Simulation summary

SevenNet-l3i5+D3(BJ) (machine-learned potential) run on ZnHgGe2P3As (P1) finished: formation energy = 0.0 eV/atom
r2SCAN+rVV10 run on SrMg2Cu2Sn2 (R-3m) (remark: doubtful: it includes the strain energy of another functional's geometry) finished: formation energy = -0.3 eV/atom
DFT (PBEsol) run on Pb6S2Te3Se (C2) finished: formation energy = -0.4 eV/atom
SevenNet-l3i5 (machine-learned potential) run on Cs2KNaAu2As2 (Pm) finished: formation energy = -0.5 eV/atom
PET-OMat-S (machine-learned potential) run on ZrIn2Al (I4/mmm) finished: formation energy = -0.3 eV/atom
optB88-vdW run on RbZn2BO3Cl2 (R32) (remark: doubtful: it includes the strain energy of another functional's geometry) finished: formation energy = -2.1 eV/atom
rev-vdW-DF2 run on Zr5Te6 (P-3m1) (remark: doubtful: it includes the strain energy of another functional's geometry) finished: formation energy = -0.9 eV/atom
PET-OMat-S (machine-learned potential) run on Nb4W3C3N4 (P3m1) finished: formation energy = -0.6 eV/atom
DFT (r2SCAN) run on Y3Fe2B2N3 (I4/mmm) (remark: doubtful: it includes the strain energy of another functional's geometry) finished: formation energy = -1.3 eV/atom
PET-OMAD-S+D3(BJ) (machine-learned potential) run on Ba4Pd2TeS (Imma) finished: formation energy = -1.0 eV/atom
DFT (PBEsol) run on Cs2NiCl5 (I4mm) finished: formation energy = -1.4 eV/atom
DFT (r2SCAN) run on Rh3Sn4 (C2/m) finished: formation energy = -0.4 eV/atom
OFR2 run on Mg4Ag5Zn (P4/mmm) (remark: doubtful: it includes the strain energy of another functional's geometry) finished: formation energy = -0.2 eV/atom
DFT (r2SCAN) run on Fe13CoIr2 (P4/mmm) finished: formation energy = -0.1 eV/atom
DFT (PBEsol) run on KAu2AsO4 (I-42m) finished: formation energy = -0.7 eV/atom
DFT (LDA) run on Ti2NbCN2 (I4/mmm) (remark: doubtful: it includes the strain energy of another functional's geometry) finished: formation energy = -1.8 eV/atom
PET-OMat-S (machine-learned potential) run on HfTaAg (P4/nmm) finished: formation energy = -0.1 eV/atom
optB88-vdW run on Cu2PtNiAl4 (P4/mmm) (remark: doubtful: it includes the strain energy of another functional's geometry) finished: formation energy = -0.5 eV/atom
DFT (LDA) run on La4PSeS2 (I-4m2) (remark: doubtful: it includes the strain energy of another functional's geometry) finished: formation energy = -2.1 eV/atom
hybrid DFT (HSE06) run on NbAu (Cmme) (remark: doubtful: it includes the strain energy of another functional's geometry) finished: formation energy = -0.1 eV/atom
DFT (r2SCAN) run on CuGaSe2 (I-42m) finished: formation energy = -0.5 eV/atom [observed: CuGaSe2 (I-42d): formation enthalpy -316.6 kJ/mol]
hybrid DFT (HSE06) run on Ti2Mo (I4/mmm) (remark: doubtful: it includes the strain energy of another functional's geometry) finished: formation energy = 0.0 eV/atom
MACE-MPA-0 (machine-learned potential) run on In3Ga3P4Sb2 (Cm) finished: formation energy = -0.2 eV/atom
WC run on Ga4NPAs2 (I-42m) (remark: doubtful: it includes the strain energy of another functional's geometry) finished: formation energy = -0.3 eV/atom